Simulation summary

At the r2SCAN+rVV10 level, CH4 adsorbed on bare Rh(111) (coverage 1.01 per nm², intact) shows a net charge of the adsorbed species by Bader partitioning of -0.01 e and an adsorption-induced work function change of -0.23 eV.
At the r2SCAN+rVV10 level, Ti(OiPr)4 adsorbed on amorphous InGaZnO4 with 6.9 OH per nm² (non-dissociative adsorption, θ = 0.43 nm⁻²) (remark: partly dissociated, with a bond stretched by over 18%; one small patch, and a learned potential made the glass; the surface is metastable, as it has a lower form; a bond of the surface opens) shows a net charge of the adsorbed species by Bader partitioning of -0.06 e and a vacuum level shift upon adsorption of -0.14 eV.
According to rev-vdW-DF2, RuCl2 adsorbed on the Ru(0001) surface has a net charge of the adsorbed species by Bader analysis of -0.51 e, an adsorbate-induced work function change, one adsorbate per 1.02 nm² of -0.13 eV and a maximum harmonic vibrational wavenumber of the adsorbate of 322 cm^-1.
According to r2SCAN+rVV10, EtI adsorbed on TiN(111), with a full layer of NH in the places of the next N (non-dissociative adsorption, θ = 1.08 nm⁻²) (remark: an idealized termination) has a net charge of the adsorbed species by Bader partitioning of 0.00 e and an adsorption-induced work function change of 0.27 eV.
At the rev-vdW-DF2 level, CH3C adsorbed on Al-terminated RuAl(100) shows a net charge of the adsorbed species by Bader analysis of -1.70 e, an adsorbate-induced work function change, one adsorbate per 1.07 nm² of 0.17 eV and a maximum harmonic vibrational wavenumber of the adsorbate of 2923 cm^-1.
At the r2SCAN+rVV10 level, SiHMe3 adsorbed on bare α-quartz SiO2(0001), closed by siloxane bridges (coverage 0.70 per nm², intact) shows a net charge of the adsorbed species by Bader partitioning of 0.01 e and a vacuum level shift upon adsorption of 0.17 eV.
At the rev-vdW-DF2 level, Mo(CH2CHCH2)2 adsorbed on the Mo(110) surface shows a net charge of the adsorbed species by Bader analysis of -1.95 e, an adsorbate-induced work function change, one adsorbate per 1.12 nm² of -1.03 eV and a maximum harmonic vibrational wavenumber of the adsorbate of 2898 cm^-1.
At the r2SCAN+rVV10 level, HfCp(NMe2)3 adsorbed on AlN(0001), with NH2 on three in four of the top Al atoms and NH3 on the rest (non-dissociative adsorption, θ = 1.00 nm⁻²) (remark: the slab has an unscreened polarization field) shows a net charge of the adsorbed species by Bader partitioning of -0.01 e and a vacuum level shift upon adsorption of -0.03 eV.
At the r2SCAN+rVV10 level, (3-aminopropyl)triethoxysilane adsorbed on hydroxylated monoclinic HfO2(-111), with 2.3 terminal OH and 2.3 bridging OH per nm² (non-dissociative adsorption, θ = 0.76 nm⁻²) (remark: partly dissociated, with a bond stretched by over 18%; a bond of the surface opens) shows a net charge of the adsorbed species by Bader partitioning of 0.17 e and a vacuum level shift upon adsorption of -0.82 eV.
According to rev-vdW-DF2, SiHN(CH3)2 adsorbed on the Si-terminated (112) surface of tetragonal MoSi2 (remark: the surface itself rearranges) has a net charge of the adsorbed species by Bader analysis of -0.43 e, an adsorbate-induced work function change, one adsorbate per 1.24 nm² of -0.72 eV and a maximum harmonic vibrational wavenumber of the adsorbate of 3015 cm^-1.
At the r2SCAN+rVV10 level, Y(EtCp)3 adsorbed on hydroxylated α-Al2O3(0001), with 15.3 bridging OH per nm² (coverage 0.73 per nm², intact) shows a net charge of the adsorbed species by Bader partitioning of 0.01 e and a vacuum level shift upon adsorption of -0.02 eV.
According to rev-vdW-DF2, adsorbed CH3C(CH2)N on Si-terminated TaSi2(10-12) (remark: the surface itself rearranges) has a net charge of the adsorbed species by Bader analysis of -1.75 e, an adsorbate-induced work function change, one adsorbate per 1.53 nm² of -0.46 eV and a maximum harmonic vibrational wavenumber of the adsorbate of 3024 cm^-1.
According to rev-vdW-DF2, silicon adatom on the (211) surface of iridium has a net charge of the adsorbed species by Bader analysis of 0.81 e, an adsorbate-induced work function change, one adsorbate per 1.09 nm² of -0.05 eV and a maximum harmonic vibrational wavenumber of the adsorbate of 293 cm^-1.
At the rev-vdW-DF2 level, the Co(PF3)3 adsorbate on the Al/Co-terminated CoAl(110) facet (remark: some starts fell apart, so it may be short-lived) shows a net charge of the adsorbed species by Bader analysis of -1.05 e, an adsorbate-induced work function change, one adsorbate per 1.6 nm² of 0.38 eV and a maximum harmonic vibrational wavenumber of the adsorbate of 848 cm^-1.
At the r2SCAN+rVV10 level, HF adsorbed on bare Nb(110) (coverage 0.81 per nm², intact) (remark: at best metastable, as a reacted form is lower in r2SCAN+rVV10) shows a net charge of the adsorbed species by Bader partitioning of -0.18 e and an adsorption-induced work function change of 0.00 eV.
According to r2SCAN+rVV10, Ta(NtBu)(NEtMe)3 adsorbed on bare Cu(111) (non-dissociative adsorption, θ = 0.67 nm⁻²) has a net charge of the adsorbed species by Bader partitioning of 0.03 e and an adsorption-induced work function change of -1.30 eV.
At the rev-vdW-DF2 level, Co(acac) adsorbed on Co(0001) (acac: acetylacetonate) shows a net charge of the adsorbed species by Bader analysis of -0.73 e, an adsorbate-induced work function change, one adsorbate per 0.85 nm² of -0.82 eV and a maximum harmonic vibrational wavenumber of the adsorbate of 3081 cm^-1.
According to rev-vdW-DF2, adsorbed COH on Si-terminated NbSi2(10-12) has a net charge of the adsorbed species by Bader analysis of -1.54 e, an adsorbate-induced work function change, one adsorbate per 1.53 nm² of 0.01 eV and a maximum harmonic vibrational wavenumber of the adsorbate of 3483 cm^-1.
At the r2SCAN+rVV10 level, acetylacetone (enol) adsorbed on amorphous Si3N4 with 4.3 NH2 and 4.3 NH per nm² (non-dissociative adsorption, θ = 0.86 nm⁻²) (remark: one small patch, and a learned potential made the glass; the surface is metastable, as it has a lower form) shows a net charge of the adsorbed species by Bader partitioning of -0.03 e and a vacuum level shift upon adsorption of -0.23 eV.
According to r2SCAN+rVV10, SiMe3F adsorbed on bare NiSi(010), in the setting Pnma, whose b is the shortest axis (non-dissociative adsorption, θ = 0.89 nm⁻²) (remark: the thin slab distorts; the surface is metastable, as it has a lower form; at best metastable, as a reacted form is lower in r2SCAN+rVV10) has a net charge of the adsorbed species by Bader partitioning of -0.04 e and an adsorption-induced work function change of -0.81 eV.
At the rev-vdW-DF2 level, CH2N adsorbed on the Si-terminated TiSi(210) surface (b < c < a) shows a net charge of the adsorbed species by Bader analysis of -1.43 e, an adsorbate-induced work function change, one adsorbate per 0.97 nm² of -0.06 eV and a maximum harmonic vibrational wavenumber of the adsorbate of 3070 cm^-1.
According to r2SCAN+rVV10, Mo(CO)6 on an unpassivated Si(100) wafer surface, p(2×2) with buckled dimers (non-dissociative adsorption, θ = 0.85 nm⁻²) (remark: at best metastable, as a reacted form is lower in r2SCAN+rVV10) has a net charge of the adsorbed species by Bader partitioning of -1.57 e and a vacuum level shift upon adsorption of -0.18 eV.
At the rev-vdW-DF2 level, adsorbed AlH3F on Al-terminated Al3Ti(110) (remark: some starts fell apart, so it may be short-lived) shows a net charge of the adsorbed species by Bader analysis of -1.56 e, an adsorbate-induced work function change, one adsorbate per 1.4 nm² of 0.20 eV and a maximum harmonic vibrational wavenumber of the adsorbate of 1874 cm^-1.
At the rev-vdW-DF2 level, Ta(HN(CH3)2)(N(CH3)2)2(NH2) adsorbed on N-terminated ε-TaN(10-11) shows a net charge of the adsorbed species by Bader analysis of -0.20 e, an adsorbate-induced work function change, one adsorbate per 1.96 nm² of -1.12 eV and a maximum harmonic vibrational wavenumber of the adsorbate of 3467 cm^-1.